{"compound": "amorphous InGaZnO4 of low density (4.75 g/cm³)", "system": "In atom (bonded to 5 O; to 6 O without the defect; 2.46 Å from the defect) at interstitial H (charge +1; as a hydroxyl; nearest metals Zn at 2.4 Å, In at 2.5 Å, Zn at 2.8 Å, Zn at 2.9 Å and Ga at 3.2 Å)", "method": "HSE06 on r2SCAN geometries", "remark": "such values missed their lab check, which had only other elements; a learned potential made the glass; includes a lasting rearrangement of the glass", "¹¹⁵In quadrupolar coupling constant C_Q [MHz]": 164}
{"compound": "monolayer of MoS2", "system": "one impact of a neutral 5 eV Cl atom, incident along the normal, aimed at a point 0.1 Å from the highest Mo atom, on a line that passes 1.77 Å from S at the top and 1.80 Å from S at the top, slab at 0 K, depths below the host's highest atom, negative above it", "method": "r2SCAN molecular dynamics", "remark": "one trajectory, not a mean", "depth of the incident particle at 1.3 fs [Å]": -3.28, "depth of the incident particle at 13 fs [Å]": -2.65, "depth of the incident particle at 24.8 fs [Å]": -2.02, "depth of the incident particle at 40.9 fs [Å]": -1.32, "depth of the incident particle at 47.2 fs [Å]": -1.17, "depth of the incident particle at 75.6 fs [Å]": -1.35}
{"compound": "amorphous In-Ga-Zn oxide (In:Ga:Zn = 5:1:3)", "system": "O atom (bonded to 1 In, 1 Ga and 1 Zn; 2.71 Å from the defect) at interstitial H (charge -1; as H on metal; nearest metals Zn at 1.7 Å, In at 1.8 Å, Zn at 2.6 Å, Zn at 3.1 Å and Ga at 3.2 Å)", "method": "r2SCAN", "remark": "such values missed their lab check; a learned potential made the glass; usually not the lowest form at this charge", "¹⁷O quadrupolar coupling constant C_Q [MHz]": 3.66, "quadrupolar asymmetry parameter ηQ": 0.86}
{"compound": "ordered Hf0.5Zr0.5O2", "space_group": "Pc", "system": "oxygen–oxygen complex (O_i–O_i), polar orthorhombic phase, alternating Hf and Zr (001) layers, charge state +2, one O site coordinated by 2 Hf (2.04–2.13 Å) and 1 Zr (2.17 Å), the other by 2 Zr (2.04–2.16 Å) and 1 Hf (2.13 Å)", "method": "r2SCAN", "remark": "such values missed their lab check, which had only other elements", "initial-state Zr 3d core-level shift ΔEB with respect to the perfect crystal for the atom at 2.3 Å from the defect centre [eV]": 0.20, "initial-state Zr 3d core-level shift ΔEB with respect to the perfect crystal for the atom at 3.1 Å from the defect centre [eV]": 0.30, "initial-state Zr 3d core-level shift ΔEB with respect to the perfect crystal for the atom at 3.6 Å from the defect centre [eV]": 0.48}
{"compound": "OH-terminated anatase TiO2(001) (4.7 terminal OH nm⁻²)", "system": "surface Ti atom (bonded to 5 O, and to S of the adsorbate; 1.6 Å below the adsorbate-free surface's top heavy atom) beside intact adsorbed EtSH, surface coverage 0.78 nm⁻²", "method": "HSE06 ΔSCF on r2SCAN+rVV10 geometries", "remark": "its lab check passed, but had no case like this; the real surface's full reconstruction is left out; its calibration, in a metal, may not carry over; less sure for a transition metal in a compound", "Ti 2p3/2 XPS peak position on a binding-energy scale zeroed at the adsorbate-free surface's vacuum level and calibrated with one measured line [eV]": 463.55}
{"compound": "the gas-phase reaction SiF3(NH2) → SiF3 + NH2", "method": "CCSD(T)//PBE0-D3(BJ)", "remark": "not checked against measurements", "reaction enthalpy for bond cleavage at 298 K [kJ/mol]": 497.8}
{"compound": "gaseous ZnCp", "system": "name: (cyclopentadienyl)zinc", "method": "binary-encounter-Bethe (BEB) theory on Hartree-Fock orbitals with an ωB97M-V threshold", "remark": "not checked against measurements", "peak electron-impact TICS [Å²]": 13.7, "peak position of the electron-impact ionization cross section [eV]": 73}
{"compound": "monoclinic HfO2", "space_group": "P2_1/c", "system": "interstitial boron, charge 0, spin 1/2, about C1 symmetry, nucleus: Hf with 7 O at 2.04 to 2.24 Å, 3.22 Å from the atom with the most spin", "method": "HSE06", "remark": "hardly checked against measurements for such a metal; this charge is never the stable one; the orbital term is left out, and may be large; the isotropic part lacks core polarization", "isotropic hyperfine coupling constant of ¹⁷⁷Hf [MHz]": 20.7, "axial hyperfine constant b of hafnium-177 with A∥ = a + 2b [MHz]": 1.05}
{"compound": "a-Si3N4 with an areal density of 4.3 per nm² for NH2 and 4.3 per nm² for NH", "system": "Si2Cl6 adsorbed, 1.16 nm² surface unit cell", "method": "transition-state theory on r2SCAN+rVV10", "remark": "not checked against measurements; includes a surface proton's move; one patch of a glass that a learned potential made; the slab has a lower form", "Arrhenius activation energy of molecular desorption at 250 °C [eV]": 1.14, "log10 of the pre-exponential factor for molecular desorption in s⁻¹ at 250 °C": 19.1, "log10 of the molecular desorption rate constant in s⁻¹ at 150 °C": 5.5, "log10 of the molecular desorption rate constant in s⁻¹ at 250 °C": 8.1, "log10 of the molecular desorption rate constant in s⁻¹ at 350 °C": 9.9, "log10 of the molecular desorption rate constant in s⁻¹ at 450 °C": 11.1}
{"compound": "HF + Ge(OH)3(SiH3) → GeF(OH)3 + SiH4 (in water)", "system": "undissociated species, c = 1 mol/L, pure H2O as implicit solvent only", "method": "ωB97M-V/C-PCM//B3LYP-D4", "remark": "checked against only a few measurements", "Gibbs free energy of reaction at 25 °C [kJ/mol]": -54.9}
{"compound": "cubic In2O3", "system": "fluorine–carbon complex (F_O–C_O), global-minimum configuration found for each charge state", "method": "DD-r2SCAN", "remark": "the pair may not be bound; its two charges lie on unlike sites or axes; not checked against measurements", "transition level ε(+3/+1) measured from the VBM [eV]": 2.75, "pressure coefficient of ε(+3/+1) − EV [meV/GPa]": -25, "linear pressure coefficient of E_CBM − ε(+3/+1) [meV/GPa]": 61}
{"compound": "SiO2(101) (α-cristobalite) with 4.9 F nm⁻²", "system": "etch step (*O)3SiF + CF3(g) → (*O)2SiF• + *OCF3 (CF3• breaking the Si-O back bond, from the O side), surface unit cell of 1.63 nm²", "method": "rev-vdW-DF2//r2SCAN+rVV10", "remark": "r2SCAN+rVV10 missed its lab check on barriers; semilocal DFT tends to lower or remove radicals' barriers", "activation energy from the adsorbed state [eV]": 3.01, "ETS − E_separated reactants [eV]": 2.86, "effective barrier, defined as the largest rise from any state to a later state [eV]": 3.01}